DFT results

When W(110) with adsorbed ZrCl<sub>4</sub> and no other surface species or termination layer (molecular adsorbate, areal density 0.88 nm⁻²) is calculated with rev-vdW-DF2 (remark: partly dissociated, with a bond stretched by over 18%), the d<sub>min</sub>(Zr_ads-W_surf) is 2.75 Å.
When a Ta atom (in Cl4Ta; bonded to 4 Cl, and to 2 O of the surface) of the adsorbed product of the step O-H* + TaCl5 → O-TaCl4* + HCl on hydroxylated (-111) surface of monoclinic HfO<sub>2</sub> with 2.3 terminal and 2.3 bridging OH groups per nm² (areal coverage of 0.76 per square nanometer) is calculated with HSE06 ΔSCF on r2SCAN+rVV10 geometries (remark: its lab check passed, but had no case like this; its calibration, in a metal, may not carry over; the product may have lower forms; less sure for a transition metal in a compound), the Ta 4f7/2 XPS binding energy referred to the vacuum level of the surface before adsorption and calibrated to a single measured peak is 31.58 eV.
When an In atom (bonded to 6 O; to 5 O without the defect; 3.84 Å from the defect) at interstitial H (charge -1; as H on metal; nearest metals Ga at 1.5 Å, In at 2.3 Å, In at 2.9 Å, In at 3.1 Å and In at 3.3 Å) in amorphous indium gallium zinc oxide with an atomic ratio of In:Ga:Zn = 2:1:1 is calculated with r²SCAN (remark: not checked against measurements; a learned potential made the glass; usually not the lowest form at this charge; includes a lasting rearrangement of the glass; without the cell's charged background, about 0.2 eV higher per unit of positive charge; with the core hole its sign may differ), the In 1s XPS binding energy shift (initial-state approximation) referenced to the mean of all In sites in the defect-free film is 0.04 eV and the In 1s binding energy shift without final-state effects, relative to the same atom in the absence of the defect is -0.15 eV.
We ran LAK on r2SCAN geometries on an O atom (bonded to 1 Ga and 3 Zn; 2.46 Å from the defect) at an O vacancy holding one H (charge -1; as H on metal; the missing O was bonded to 1 In and 3 Zn; nearest metals Zn at 1.6 Å, Zn at 1.8 Å, In at 2.0 Å, Zn at 2.1 Å and Zn at 3.5 Å) in amorphous indium gallium zinc oxide with an atomic ratio of In:Ga:Zn = 1:1:4 (remark: such values missed their lab check; a learned potential made the glass; it may ionize in a larger cell; metals trap two of the electrons, and in HSE06 such forms are almost never as stable as charge +1) and found that its ¹⁷O quadrupolar coupling constant C_Q is -3.52 MHz.